Calculated properties

La3RhNi2Sn3(10-10) (P-62m), film 12.8 angstroms in thickness / HISS / workfunction: 2.66 eV
PtCu2(11-20) (P-3m1), film 6.7 angstroms in thickness / r²SCAN+SOC / workfunction: 4.60 eV
SrCO3(010) (P21/m), film 5.1 angstroms in thickness / DFT-LDA (remark: doubtful: it includes the strain energy of another functional's geometry) / surface energy: 0.89 J/m^2
Li2AgBiCl6 (R3), neutral lithium self-interstitial, 30-atom supercell / HSE / calculated largest energy gap near the Fermi level: 1.859 eV / calculated E_gap (HOMO-LUMO): 1.859 eV / M_tot per cell: 1 μB / largest on-site spin moment: 0.398 μB
Ta8Pt (Fmmm), tantalum-site tungsten (next to 8 Ta), substituted fraction x = 1/32 / HSE (remark: doubtful: it includes the strain energy of another functional's geometry) / substitution energy: -0.19 eV
MoB3 (R-3m), Ga substituting for B, 1 in 24 / HISS / electronic density of states near the Fermi level (within about 0.4 eV): 0.087 states/eV per atom
Mn4AlSnC2 (P-6m2), neutral vacancy on the carbon sublattice, 32-atom supercell / r²SCAN+rVV10 (remark: not the ground state) / electronic density of states near the Fermi level (within about 0.4 eV): 0.480 states/eV per atom / electron spin polarization in an energy window around EF: -37.87 % / M_tot per cell: 42.4 μB / largest on-site spin moment: 3.053 μB
Mg2LaInSi (I4mm), Pb substituting for Mg, 1 in 10 / r²SCAN / electronic density of states near the Fermi level (within about 0.4 eV): 0.460 states/eV per atom
CoNi2Te2(010) (Ibam), film 10.4 angstroms in thickness / HISS / calculated Eg: 0.00 eV
Mg3Sc3CuGe2 (P-62m), (10-10) surface, 18.1 Å film / GGA-PBEsol / calculated Eg: 0.00 eV
Y8GeAs3Te3 (R-3m), neutral vacancy on the yttrium sublattice (6-fold site), 30-atom supercell / r²SCAN / electronic density of states near the Fermi level (within about 0.4 eV): 0.354 states/eV per atom
RbKSc2As2O(100) (I4mm), film 6.5 angstroms in thickness / GGA-PBEsol / workfunction: 3.02 eV
Rb2PdO2(010) (Cmc21), film 16.8 angstroms in thickness / r²SCAN / surface energy: 0.64 J/m^2
Sc3Fe8Ga (R3m) / r²SCAN / electronic density of states near the Fermi level (within about 0.4 eV): 0.687 states/eV per atom / electron spin polarization in an energy window around EF: -25.04 % / largest on-site spin moment: 2.222 μB
Fe3Si4 (C2/m), (010) surface, 9.0 Å film / HISS / electronic density of states near the Fermi level (within about 0.2 eV): 0.181 states/eV per atom / electron spin polarization in an energy window around EF: 23.81 % / largest on-site spin moment: 2.882 μB
VMn2Al5 (I4/mmm) / GGA-PBEsol / volume per atom: 13.6 Å³/atom
CaNiN (P42/mmc), nitrogen-site boron, substituted fraction x = 1/8 / HSE12 / electronic density of states near the Fermi level (within about 0.4 eV): 0.236 states/eV per atom
Ta4Au, film with its surfaces parallel to the (001) planes, film thickness ~11 Å, {110}-oriented with respect to the parent cubic axes, Nb in place of the outermost Ta / BLYP / electronic density of states near the Fermi level (within about 0.2 eV): 0.849 states/eV per atom
Ta2WGe3Si3 (C2), neutral silicon-on-germanium antisite (14-fold site), 27-atom supercell / BEEF-vdW / electronic density of states near the Fermi level (within about 0.4 eV): 0.299 states/eV per atom
MgCd2ZnO4 (C2/m) / r²SCAN / formation enthalpy: -1.70 eV/atom
La8Ge5Sb (I-4), neutral vacancy on the germanium sublattice (site 2 of 2), 28-atom supercell, referenced to the pure elements / rev-vdW-DF2 / formation energy E_f: 2.81 eV
MgTl2CoF6 (Fm-3m) / GGA-PBEsol / electronic density of states near the Fermi level (within about 0.4 eV): 0.420 states/eV per atom / electron spin polarization in an energy window around EF: -100 % / largest on-site spin moment: 2.631 μB
CaMg2P2O8 (P-3), (10-11) surface, 11.5 Å film / GGA-PBEsol / surface energy: 0.54 J/m^2
NbAu2 (I4/mmm), neutral vacancy on the gold sublattice, 27-atom supercell / HISS / electronic density of states near the Fermi level (within about 0.4 eV): 0.559 states/eV per atom
Cd5HgSe6 (R3), selenium-site phosphorus (site 3 of 4), substituted fraction x = 1/12 / HSE (remark: doubtful: it includes the strain energy of another functional's geometry) / substitution energy: 2.62 eV
Fr2AlSb2 (C2/c), neutral aluminum-on-antimony antisite, 30-atom supercell / r²SCAN / electronic density of states near the Fermi level (within about 0.4 eV): 0.543 states/eV per atom
VCo5 (Cmmm), (010) surface, 10.5 Å film / DFT-LDA (remark: doubtful: it includes the strain energy of another functional's geometry) / surface energy: 3.25 J/m^2
KNaNbOF5(100) (P4/nmm), film 8.9 angstroms in thickness / r²SCAN / surface energy: 0.30 J/m^2
Ti5CuSb3 (P63/mcm), antimony-site lead, substituted fraction x = 1/12 / SevenNet-l3i5 (machine-learned potential) / substitution energy: 1.23 eV
Zn3S2Se (P31m), Sb substituting for Zn (next to 4 S), 16.7% Sb / HSE (remark: doubtful: the cells may be in different spin or electronic states, so their differences needn't come from the stated change) / M_tot per cell: 0.000 μB / largest on-site spin moment: 0.000 μB
TaSn, film with its surfaces parallel to the (001) planes, approx. thickness 11 Å, Pb instead of the outermost Sn / rev-vdW-DF2 / electronic density of states near the Fermi level (within about 0.2 eV): 0.489 states/eV per atom
ScZr2Fe (P4mm), neutral vacancy on the zirconium sublattice (14-fold site), 32-atom supercell / OFR2 / electronic density of states near the Fermi level (within about 0.4 eV): 0.992 states/eV per atom